Calculated properties

When the splitting of surface-bound HCOOH into surface-bound HCOO and H on the ruthenium (0001) surface already carrying 1.3 ethylcyclopentadienyl ligands per square nanometer (supercell area of 1.59 nm²) is calculated with r2SCAN+rVV10//rev-vdW-DF2 (remark: the same calculation in rev-vdW-DF2 missed its lab check on clean surfaces' barriers; the clean surface's cell may differ in width), the energy of the transition state less that on the clean surface, both relative to the gas is -0.08 eV.
We ran r2SCAN+rVV10//rev-vdW-DF2 on H2O* → OH* + H* on Cp-precovered Mo(110) (2.3 Cp/nm²) (supercell area of 1.75 nm²) (remark: the same calculation in rev-vdW-DF2 missed its lab check on clean surfaces' barriers; the clean surface's cell may differ in width) and found that its energy of the transition state less that on the clean surface, both relative to the gas is 0.11 eV.